r²SCAN gives CrRu$_2$Y$_2$ in Immm an E$_f$ of -0.2 eV per atom.
GGA-PBEsol gives EuSe$_2$ in P4/nmm an E$_f$ of -1.5 eV per atom.
SevenNet-0 (machine-learned potential) predicts that Ag2GaBSe4 in Ama2 has an E$_f$ of -0.2 eV per atom.
vdW-DF predicts that La4Hf2O in I4/mmm (remark: doubtful: it includes the strain energy of another functional's geometry) has an E$_f$ of -0.4 eV per atom.
GGA-PBEsol predicts that CuN$_2$O$_8$Sr$_2$ in C2/m (remark: doubtful) has an E$_f$ of -1.2 eV per atom.
MS-B86bl predicts that Bi4SnTe4 in C2/m (remark: doubtful: it includes the strain energy of another functional's geometry) has an E$_f$ of -0.1 eV per atom.
PET-OMAD-S (machine-learned potential) predicts that HfSeSi in P4/nmm has an E$_f$ of -1.1 eV per atom.
GGA-PBEsol gives La$_2$Se$_7$Zr$_2$ in Fd$\bar{3}$m an E$_f$ of -1.5 eV per atom.
GGA-PBEsol predicts that HgIn2PbI3Cl in P1 (P1 order with 40% unlike pairs) has an E$_f$ of -0.6 eV per atom.
HSE06 gives Ge$_4$NbRu$_5$ in P4/mmm an E$_f$ of -0.4 eV per atom.
OFR2 predicts that TiTaRu3Al3 in Pmm2 has an E$_f$ of -0.4 eV per atom.
GGA-PBEsol gives CsMnCl3 in Pm-3m an E$_f$ of -1.5 eV per atom. In the lab, CsMnCl3 (CsMnCl3-I, rhombohedral, R-3m) shows a formation enthalpy of -228.8 kcal/mol (298 K, solution calorimetry).